Formula  Symmetry  Case  Theory  Remark  Result
acac adsorbed on Rh(211)  -  acac: acetylacetonate  rev-vdW-DF2  this method missed its lab check  reaction energy to form it from the gases CH₄, H₂O and H₂ 3.60 eV
Ru(cyclo[CCHCHCHCH])Cp adsorbed on Ru(10-15)  -  -  RPBE//rev-vdW-DF2  the same calculation in rev-vdW-DF2 missed its lab check  E_form (ref. Ru(s), CH₄(g), H₂(g)) 11.55 eV
interstitial F in amorphous In-Ga-Zn-O with an In:Ga:Zn atomic ratio of 1:4:1  -  at a site where it rests at charge -1 as a fluoride ion, with F bonded to Ga at 2.06 Å, In at 2.14 Å, Fermi level at the conduction band minimum, against ½F2  HISS  a learned potential made the glass; not checked against measurements; one site in one model  defect formation energy E^f[X^q] for q = -1 -3.98 eV
interstitial O in amorphous In-Ga oxide (In:Ga = 2:1)  -  at a site where it rests at charge 0 as a peroxide ion, with O bonded to In at 2.14 Å, In at 2.15 Å, and O bonded to In at 2.27 Å, In at 2.28 Å, In at 2.63 Å, Fermi level at the conduction band minimum, against ½O2  DFT-HSE06  a learned potential made the glass; not checked against measurements, and a related check on crystals missed; one site in one model  defect formation energy E^f[X^q] for q = -2 -0.49 eV
Mo(NH₃)(CO)₆(ads) on β-Mo₂N(001) (Mo/N-term.)  -  -  optB88-vdW//rev-vdW-DF2  the same calculation in rev-vdW-DF2 missed its lab check  formation energy w.r.t. Mo(s) + CH₄(g) + H₂O(g) + NH₃(g) + H₂(g) 8.00 eV
F_O in low-density a-InGaZnO₄ (4.75 g/cm³)  -  at an O site originally bonded to Ga at 1.83 Å, Zn at 2.00 Å, In at 2.06 Å, Fermi level at the conduction band minimum, against ½F2 and ½O2  DD-PBE0  a learned potential made the glass; not checked against measurements; one site in one model; includes a lasting rearrangement of the glass  defect formation energy E^f[X^q] for q = -1 -0.61 eV
interstitial O in amorphous In-Ga-Zn-O with an In:Ga:Zn atomic ratio of 2:1:3  -  at a site where it rests at charge 0 as a peroxide ion, with O bonded to In at 2.09 Å, In at 2.19 Å, and O bonded to In at 2.20 Å, Zn at 2.24 Å, Fermi level at the conduction band minimum, against ½O2  DFT-HSE06  a learned potential made the glass; not checked against measurements, and a related check on crystals missed; a single hole may be bound too weakly; one site in one model  defect formation energy E^f[X^q] for q = -1 0.21 eV
CHNH2 adsorbed on Co(0001)  -  -  r2SCAN+rVV10//rev-vdW-DF2  the same calculation in rev-vdW-DF2 missed its lab check  reaction energy to form it from the gases CH₄, NH₃ and H₂ 1.30 eV
single H2O inserted into amorphous In-Ga-Zn oxide (3:1:2 cation ratio) as an intact molecule or an OH pair  -  at a site beside a void where it rests at charge 0 as two hydroxyls, with O bonded to Zn at 1.90 Å, Zn at 1.96 Å, and O bonded to Zn at 1.93 Å, Zn at 2.04 Å, Zn at 2.13 Å, Fermi level at the conduction band minimum, against water vapour  DD-PBE0  a learned potential made the glass; not checked against measurements, and a related check on crystals missed; without dispersion; one site in one model; includes a lasting rearrangement of the glass  defect formation energy E^f[X^q] for q = 0 -1.73 eV
Al(N(CH₃)₂)Cl fragment adsorbed on the (110) surface of CoAl terminated by both aluminum and cobalt  -  -  r2SCAN+rVV10//rev-vdW-DF2  the same calculation in rev-vdW-DF2 missed its lab check; the slab's lower magnetic state isn't used  formation energy w.r.t. Al(s) + CH₄(g) + NH₃(g) + HCl(g) + H₂(g) -1.46 eV
ScBr/Al₃Sc(111) with mixed Al/Sc termination  -  -  optB88-vdW//rev-vdW-DF2  the same calculation in rev-vdW-DF2 missed its lab check  E_form (ref. Sc(s), HBr(g), H₂(g)) -2.43 eV
interstitial H near the interface of nitrided SiO2 on 4H-SiC(11-20)  -  1.5 Å into the 4H-SiC from interface 2, bonded to 1 N at charge +1, bonded to 2 Si at charge -1, Fermi level at the VBM of 4H-SiC, against H2 molecules  DFT-HSE06  one site in one model; not checked against measurements  E^f (q = +1) 0.14 eV; E^f (q = 0) 2.23 eV
CH2NHCHC adsorbed on Ni(111)  -  -  r2SCAN+rVV10//rev-vdW-DF2  the same calculation in rev-vdW-DF2 missed its lab check  reaction energy to form it from the gases CH₄, NH₃ and H₂ 4.20 eV
Ir(211) with adsorbed CHOH  -  -  optB88-vdW//rev-vdW-DF2  the same calculation in rev-vdW-DF2 missed its lab check  reaction energy to form it from the gases CH₄, H₂O and H₂ 0.47 eV
N-doped amorphous In-Zn-O (one N_O, In:Zn = 5:1)  -  at an O site originally bonded to In at 2.09 Å, In at 2.10 Å, In at 2.16 Å, Fermi level at the conduction band minimum, against ½N2 and ½O2  DD-PBE0  a learned potential made the glass; not checked against measurements, and a related check on crystals missed; one site in one model; may include the glass's own relaxation  defect formation energy E^f[X^q] for q = +1 4.96 eV; defect formation energy E^f[X^q] for q = -1 4.06 eV
Mo(110) with adsorbed CCHCC  -  -  RPBE//rev-vdW-DF2  the same calculation in rev-vdW-DF2 missed its lab check  formation energy with CH₄(g) and H₂(g) as reference states 4.93 eV
Ni(cyclo[CCHCHCHCH])(NO) adsorbed on Ni/Si-terminated NiSi(111)  -  -  optB88-vdW//rev-vdW-DF2  the same calculation in rev-vdW-DF2 missed its lab check; some starts fell apart, so it may be short-lived  formation energy w.r.t. Ni(s) + CH₄(g) + NH₃(g) + H₂O(g) + H₂(g) 6.80 eV
N on O's site in amorphous In-Ga-Zn oxide (In:Ga:Zn = 5:1:6)  -  at an O site originally bonded to Zn at 2.02 Å, In at 2.14 Å, Zn at 2.24 Å, In at 2.36 Å, Fermi level at the conduction band minimum, against ½N2 and ½O2  DFT-HSE06  a learned potential made the glass; not checked against measurements, and a related check on crystals missed; one site in one model  defect formation energy E^f[X^q] for q = +1 4.65 eV; defect formation energy E^f[X^q] for q = -1 4.16 eV
SiN(CH3)2 adsorbed on Si-terminated tetragonal WSi2(112)  -  -  RPBE//rev-vdW-DF2  the same calculation in rev-vdW-DF2 missed its lab check  ΔE_f [CH₄(g)/NH₃(g)/SiH₄(g)/H₂(g) reference] 2.16 eV
atomic Al adsorbed on Al/Ni-terminated NiAl(110)  -  -  optB88-vdW//rev-vdW-DF2  the same calculation in rev-vdW-DF2 missed its lab check  formation energy with solid elemental Al as reference 0.12 eV
TiCpCl2 adsorbed on Si-terminated C49-TiSi2(021) (axes a < c < b)  -  -  optB88-vdW//rev-vdW-DF2  the same calculation in rev-vdW-DF2 missed its lab check; the surface itself rearranges  ΔE_form (ref. Ti(s), CH₄(g), HCl(g), H₂(g)) -0.01 eV
N occupying the oxygen site in amorphous 3:1:1 In-Ga-Zn oxide  -  at an O site originally bonded to Zn at 2.00 Å, Zn at 2.06 Å, In at 2.12 Å, In at 2.21 Å, Fermi level at the conduction band minimum, against ½N2 and ½O2  HSE06 (relaxed in HSE06)  a learned potential made the glass; not checked against measurements, and a related check on crystals missed; one site in one model  defect formation energy E^f[X^q] for q = +1 5.28 eV; defect formation energy E^f[X^q] for q = 0 4.83 eV; defect formation energy E^f[X^q] for q = -1 4.10 eV
H_O (one H on an O site) in amorphous In-Ga-Zn oxide with In:Ga:Zn = 3:2:1  -  mean over sites, Fermi level at the conduction band minimum, against ½O2 and ½H2  HSE06 (relaxed in HSE06)  a learned potential made the glass; not checked against measurements  defect formation energy E^f[X^q] for q = +1 3.10 eV
VN  P-6m2  neutral V vacancy  optB86b-vdW on r2SCAN geometries  not checked against measurements  defect formation energy with the V chemical potential set to bulk V 4.69 eV
Sc(CH3NC(CH3)NCH2)(Me-amd)2 adsorbed on Sc/Si-terminated ScSi(010) (axes c < a < b)  -  Me-amd: N,N'-dimethylacetamidinate  RPBE//rev-vdW-DF2  the same calculation in rev-vdW-DF2 missed its lab check; the program warned about an electronic state  ΔE_form (ref. Sc(s), CH₄(g), NH₃(g), H₂(g)) 12.39 eV
Ga vacancy near the interface of Al2O3 on GaN(0001)  -  0.8 Å into the GaN from interface 1, the Ga face, (0001), of GaN against Al2O3, at a site bonded to 3 N + 1 O, Fermi level at the VBM of GaN, against α-Ga  DFT-r2SCAN  one site in one model; the defect moves or rebonds away from this site; includes a wider rearrangement of the stack; not converged with the cell's size; not checked against measurements  E^f (q = +4) 4.13 eV; E^f (q = +3) 3.78 eV; E^f (q = +2) 4.73 eV; E^f (q = +1) 6.17 eV
(N₂)_i in amorphous In–Ga–Zn–O (In:Ga:Zn = 4:1:1)  -  at a site beside a void where it rests at charge 0 as an N2 molecule, with N bonded to Zn at 2.42 Å, and N bonded to no metal, Fermi level at the conduction band minimum, against N2 gas  HISS  a learned potential made the glass; not checked against measurements; without dispersion; one site in one model  defect formation energy E^f[X^q] for q = 0 1.08 eV
single O₂ molecule in an interstitial position in amorphous In₂O₃  -  at a site beside a void where it rests at charge 0 as a triplet O2 molecule, with O bonded to In at 2.50 Å, and O bonded to no metal, Fermi level at the conduction band minimum, against O2 gas  DFT-r2SCAN  a learned potential made the glass; not checked against measurements, and a related check on crystals missed; without dispersion; one site in one model; in a larger cell the conduction band may take its electrons; includes a lasting rearrangement of the glass  defect formation energy E^f[X^q] for q = -2 0.13 eV
vacant O site near the boundary between non-crystalline ZrO₂ and non-crystalline Al₂O₃  -  0.1 Å into the amorphous Al2O3 from interface 1, at a site bonded to 1 Al + 2 Zr, Fermi level at the VBM of amorphous ZrO2, against O2 molecules  DFT-r2SCAN  one site in one model; a nearby site is lower; a lower state of another sort isn't counted; not checked against measurements  E^f (q = 0) 6.80 eV
oxygen vacancy (V_O) in the vicinity of the Al₂O₃/Al₀.₂₅Ga₀.₇₅N(0001) interface  -  4.7 Å into the amorphous Al2O3 from interface 2, the N face, (000-1), of Al0.25Ga0.75N against Al2O3, at a site bonded to 3 Al, Fermi level at the VBM of Al0.25Ga0.75N, against O2 molecules  HISS  one site in one model; a lower structure may be missing; not checked against measurements  E^f (q = +2) -0.18 eV
a-Ga-Zn-O (Ga:Zn = 2:1) containing an O_i defect  -  at a site where it rests at charge 0 as a peroxide ion, with O bonded to Ga at 1.89 Å, Zn at 2.10 Å, and O bonded to Ga at 1.95 Å, Zn at 2.16 Å, Zn at 2.22 Å, Fermi level at the conduction band minimum, against ½O2  DFT-r2SCAN  a learned potential made the glass; not checked against measurements, and a related check on crystals missed; a single hole may be bound too weakly; one site in one model  defect formation energy E^f[X^q] for q = -1 -0.28 eV
F occupying the oxygen site in amorphous 1:3:6 In-Ga-Zn oxide  -  at an O site originally bonded to Zn at 1.92 Å, Zn at 1.97 Å, Ga at 2.03 Å, In at 2.23 Å, Fermi level at the conduction band minimum, against ½F2 and ½O2  HSE06 (relaxed in HSE06)  a learned potential made the glass; not checked against measurements; one site in one model; the ion has left its site, so it's more like an interstitial near a neutral vacancy  defect formation energy E^f[X^q] for q = -1 0.26 eV